| crystal | space group | case | theory | remark | result |
|---|---|---|---|---|---|
| Ta2MnS2Se4 | P3m1 | spins ferromagnetic | rev-vdW-DF2 | - | lattice parameter along the a axis 3.388 Å; lattice constant c 18.95 Å; mass per unit volume 7.024 g/cm^3; mean nearest-neighbour distance 2.518 Å |
| TiCoNi2 | P4/mmm | - | r2SCAN+SOC | - | DOS within ~0.2 eV of EF 0.473 states/eV per atom; maximum spin magnetic moment on a single atom 0.926 μ_B; highest atom-resolved orbital moment mL in absolute value 0.035 μ_B |
| Ge1 La1 Pd2 Sb1 | P4/nmm, no. 129 | - | DFT (PBEsol) | - | average volume per atom 20.5 Å³ per atom |
| Ca1 Co1 F5 | C2/m, no. 12 | - | r2SCAN meta-GGA | doubtful | hole effective mass mh* harmonically averaged over directions 8.277 m₀ |